Computed values

Formula	Symmetry	Theory	Minimum optical phonon frequency ω_min at the Γ point (imaginary modes negative) [cm⁻¹]
ordered PdIn0.75Al0.25	#123	DFT (PBEsol)	53.02